1. a 3-atom Ir cluster on bare monoclinic ZrO2(-111): r2SCAN+rVV10 (remark: this method missed its lab check; reactions weren't searched for, so a lower one may exist) ΔE (surface-bond-breaking vs lowest-energy intact configuration) -0.25 eV
2. a 5-atom Mn cluster on Ru(0001), with a full layer of H in fcc hollows: r2SCAN+rVV10 (remark: this method missed its lab check; reactions weren't searched for, so a lower one may exist) ΔE (surface-bond-breaking vs lowest-energy intact configuration) -1.82 eV
3. W_4/α-MoO3(010) (clean surface): r2SCAN+rVV10 (remark: this method missed its lab check; reactions weren't searched for, so a lower one may exist) ΔE (surface-bond-breaking vs lowest-energy intact configuration) -1.30 eV
4. adsorbed 6-atom Fe cluster on hydroxylated monoclinic-phase HfO2(-111) carrying 2.3 terminal and 2.3 bridging OH per nm²: r2SCAN+rVV10 (remark: this method missed its lab check; reactions weren't searched for, so a lower one may exist) ΔE (surface-bond-breaking vs lowest-energy intact configuration) -0.53 eV
5. a 5-atom Cu cluster on θ-TaN(0001), with a full layer of NH in the places of the next N: PBEsol (remark: an idealized termination; the same calculation in r2SCAN+rVV10 missed its lab check; reactions weren't searched for, so a lower one may exist) ΔE (surface-bond-breaking vs lowest-energy intact configuration) -0.45 eV